Computed values

Q: What does LAK on r2SCAN geometries give for a Zn atom (bonded to 4 O; 3.11 Å from the defect) at an O vacancy (charge +2; the missing O was bonded to 2 In, 1 Ga and 1 Zn; nearest metals Zn at 2.5 Å, In at 2.5 Å, Ga at 2.7 Å, In at 2.8 Å and Zn at 3.1 Å) in amorphous InGaZnO4 (remark: such values missed their lab check; a learned potential made the glass)?
A: The C_Q(⁶⁷Zn) is 23.5 MHz.

Q: What does r²SCAN give for the Al_i defect in cubic AlPt (space group P2_13) (remark: this method missed its lab check on diffusion in compounds; its lowest form is Al on Pt's site plus Pt interstitial)?
A: The migration barrier is 0.57 eV, the activation energy for diffusion (formation + migration), stoichiometric crystal at 300 °C is 5.25 eV and the migration energy referenced to the lowest-energy metastable state on the migration path is 0.02 eV.

Q: What does r²SCAN give for a Ga atom (bonded to 4 O; 3.75 Å from the defect) at an O vacancy holding two H (charge 0; as two H on metals; the missing O was bonded to 4 In; nearest metals In at 1.9 Å, In at 2.4 Å, In at 2.6 Å, In at 3.5 Å and In at 3.6 Å) in amorphous phase of In-Ga-Zn-O with 2:1:1 cation stoichiometry (remark: such values missed their lab check; a learned potential made the glass; includes a lasting rearrangement of the glass)?
A: The C_Q(⁷¹Ga) is 21.7 MHz and the EFG asymmetry parameter η is 0.42.

Q: What does B3LYP-D4/C-PCM give for the aqueous cleavage of the Si-N bond of Si(OH)3-NH2 (a cluster model of silicon nitride) by HF with acetic acid (3 further explicit waters, etchant at 1 mol/L, its parts already together, associative path) (remark: this method missed its lab check; ωB97M-V's Si-N barriers are far below those from measured etch rates)?
A: The G(top) − G(bottom) at 25 °C for the two points that set the ωB97M-V barrier is 12.1 kJ/mol.

Task: estimate the rev-vdW-DF2 result for the elementary step Ti(CH3)Cl3* + H* ⟶ Ti(CH3)Cl2* + HCl* on Al-terminated γ-phase TiAl(110) (remark: this method missed its lab check).
Answer: E_act vs. separately adsorbed reactants 2.23 eV

Task: estimate the LDA on r2SCAN+rVV10 geometries result for an unsupported (100) thin film of β-phase (C2/m) Ga2O3 with a thickness of 6 cation layers (indexed on a 12.2 × 3.0 × 5.8 Å cell, at -2% biaxial strain, bare) (remark: not checked against measurements).
Answer: specific surface energy (mean of both faces, relative to the equally strained crystal) 0.70 J m⁻², energy relative to the bulk β (C2/m) phase without strain 126.8 meV per cation, energy of the equally strained crystal that it was cut from relative to the bulk β (C2/m) phase without strain 3.1 meV per cation and abs. face-to-face vacuum-level offset 0.00 eV

Task: estimate the optB88-vdW//rev-vdW-DF2 result for the reaction CHCHC* → CHC* + CH* on Si-terminated NiSi2(111) (remark: not checked against measurements).
Answer: reaction energy E_rxn, non-interacting separate adsorbates 1.50 eV

Q: What does harmonic transition-state theory on optB88-vdW//rev-vdW-DF2 give for the dissociation of adsorbed CH3CHCH into adsorbed CH2CHCH and H on the N/Ti-terminated TiN(100) surface (remark: the same calculation in rev-vdW-DF2 missed its lab check on barriers)?
A: The log10(kf/s⁻¹) at 200 °C is -1.6, the log10(kf/s⁻¹) at 300 °C is 0.7, the log10(kf/s⁻¹) at 400 °C is 2.4 and the log10 of the reverse reaction rate per site in s⁻¹ at unit coverages and 300 °C is 7.8.